## CsNaBa2I6 (space group R3)
r2SCAN+rVV10 results
mean Bader basin volume (Cs): 41.0 Å³
mean Bader basin volume (Na): 11.0 Å³
mean Bader basin volume (Ba): 30.0 Å³
mean Bader basin volume (I): 61.1 Å³

## Ba2InBi2 (space group Cmc2_1)
r2SCAN+rVV10 results
mean Bader basin volume (Ba): 32.9 Å³
mean Bader basin volume (In): 31.7 Å³
mean Bader basin volume (Bi): 55.3 Å³

## YCoAl4 (space group Pmma)
r²SCAN results
mean Bader basin volume (Y): 16.2 Å³
mean Bader basin volume (Co): 31.1 Å³
mean Bader basin volume (Al): 13.4 Å³

## CaCdPb (space group P-62m)
r²SCAN results
mean Bader basin volume (Ca): 15.9 Å³
mean Bader basin volume (Cd): 27.1 Å³
mean Bader basin volume (Pb): 40.2 Å³

## Rb3HBrCl (space group P2_1/m)
r2SCAN+rVV10 results
mean Bader basin volume (Rb): 29.9 Å³
mean Bader basin volume (H): 22.2 Å³
mean Bader basin volume (Br): 48.0 Å³
mean Bader basin volume (Cl): 40.0 Å³

## Bi2ZnO6 (space group P4_2/mnm)
r²SCAN results
mean Bader basin volume (Bi): 12.8 Å³
mean Bader basin volume (Zn): 8.7 Å³
mean Bader basin volume (O): 13.5 Å³

## ScZrRuRh (space group P4mm)
r²SCAN results
mean Bader basin volume (Sc): 10.2 Å³
mean Bader basin volume (Zr): 12.9 Å³
mean Bader basin volume (Ru): 22.4 Å³
mean Bader basin volume (Rh): 22.4 Å³

## Ni2IrPd (space group Pmmm)
r²SCAN results
mean Bader basin volume (Ni): 10.1 Å³
mean Bader basin volume (Ir): 15.8 Å³
mean Bader basin volume (Pd): 14.8 Å³

## LaRh2Ir (space group R-3m)
r²SCAN results
mean Bader basin volume (La): 19.6 Å³
mean Bader basin volume (Rh): 17.3 Å³
mean Bader basin volume (Ir): 18.9 Å³

## KCuPuSeS2 (space group P2_1/m)
r2SCAN+rVV10 results
mean Bader basin volume (K): 20.8 Å³
mean Bader basin volume (Cu): 13.6 Å³
mean Bader basin volume (Pu): 19.0 Å³
mean Bader basin volume (Se): 33.2 Å³
mean Bader basin volume (S): 30.7 Å³

## Pd8Al2Sn (space group C2/m)
r²SCAN results
mean Bader basin volume (Pd): 17.3 Å³
mean Bader basin volume (Al): 6.0 Å³
mean Bader basin volume (Sn): 16.0 Å³

## SrZn2F7 (space group Cmmm)
r²SCAN results
mean Bader basin volume (Sr): 17.5 Å³
mean Bader basin volume (Zn): 7.7 Å³
mean Bader basin volume (F): 12.9 Å³

## ScPtAs (space group P-62m)
r²SCAN results
mean Bader basin volume (Sc): 10.7 Å³
mean Bader basin volume (Pt): 21.8 Å³
mean Bader basin volume (As): 19.2 Å³

## CsAg2AsO4 (space group I-42m)
r²SCAN results
mean Bader basin volume (Cs): 28.6 Å³
mean Bader basin volume (Ag): 20.4 Å³
mean Bader basin volume (As): 8.0 Å³
mean Bader basin volume (O): 14.3 Å³

## potassium selenocyanate (KSeCN) (space group P2_1/c)
r2SCAN+rVV10 results
mean Bader basin volume (K): 21.3 Å³
mean Bader basin volume (C): 11.5 Å³
mean Bader basin volume (N): 21.8 Å³
mean Bader basin volume (Se): 38.0 Å³

## Li2SrCaI6 (space group R3)
r2SCAN+rVV10 results
mean Bader basin volume (Li): 4.3 Å³
mean Bader basin volume (Sr): 20.6 Å³
mean Bader basin volume (Ca): 14.8 Å³
mean Bader basin volume (I): 52.9 Å³